Calculated properties

At the HISS level, a near-interfacial As atom occupying one Si site in a stack of SiO₂ on the polar planes of 4H-SiC (2.5 Å into the amorphous SiO2 from interface 2, the C face, (000-1), of 4H-SiC against SiO2, at a site bonded to 1 C + 3 O) (remark: one site in one model; the same calculation in HSE06 missed its lab check) shows a Fermi level above the 4H-SiC VBM at which charge states 0 and -1 have equal formation energy of 2.68 eV.